Calculated properties

Compound, Space group, Case, Theory, Remark, Calculated VBM–CBM gap [eV], experiment
zirconium nitride, P-62m, "(0001) biaxial strain, ε = +2.4%", DFT-HSE06, -, 0.0, "unstrained ZrN (phase not stated): band gap = 0 eV (metallic, no gap)"
SrZrO3, R-3c, -, DD-RSH-CAM, -, 6.4, -
CaMgBiCl, R-3m, -, HSE06+D3, -, 1.9, -
NbRhPtZn, F222, -, DFT-HSE06, -, 0.0, -
AlPGeS, P3m1, -, HSE06+D3, -, 1.7, -
NbV2, I41/amd, -, MS-PBEl, -, 0.0, -
YAuO2, P63/mmc, -, MS-PBEl, -, 2.8, -
Ti2CuPd5, I4/mmm, "(001) biaxial strain, ε = -2.4%", HSEsol, -, 0.0, -
Sc2AlF9, P-3m1, "(0001) biaxial strain, ε = -2.4%", r2SCAN+D3(BJ)-ATM, -, 7.2, -
Hf3STe5, P3m1, -, vdW-DF, -, 0.0, -
HfSSe, P3m1, "(0001) biaxial strain, ε = -2%", HSE06+D3(BJ), -, 0.5, -
Mg3ZnSi2O8, Cm, -, RS-DDH, -, 6.9, -
diniobium nitride, R-3m, under 8 GPa, PBEsol+SOC, -, 0.0, "Nb2N (hexagonal, P63/mmc) at ambient pressure: band gap = 0 eV (a metal, no gap)"
LaYAuGe, Amm2, -, optB86b-vdW, -, 0.0, -
SrZrPd2, P4/mmm, "under biaxial strain of -1.5% in the (001) plane, other dimensions fixed", DFT-HSE06, -, 0.0, -
CaMgS2O8, P-3m1, -, DD-r2SCANH, -, 10.3, -
In3BAsSb3, R3m, -, DFT (LDA), -, 0.0, -
titanium phosphide, Fm-3m, -, DFT-HSE06, -, 0.0, -
ordered Si0.25Ge0.75O2, P2, -, DFT-PBEsol, -, 2.6, -
TaRuAs, F-43m, "under biaxial strain of +3% in the (111) plane, other dimensions fixed", PBEsol+SOC, doubtful: the gap is so narrow that the bands may be crossed or inverted, 0.1, -
Cd3Zn3Te5Se, Cm, using the Pb3Zn3Te5Se cell parameters, DFT-HSE06, -, 1.4, -
Hg3Zn4Se7, R3, using the Cd3Zn4Se7 cell parameters, DFT (LDA), doubtful: the result may owe much to the strain of another method's geometry, 0.0, -
NiAs-type niobium monosulfide, -, "under biaxial strain of +3% in the (10-10) plane, other dimensions fixed", vdW-DF3-opt1, -, 0.0, -
barium germanate, R-3, "(11-20) biaxial strain, ε = +1%", HISS, -, 5.9, -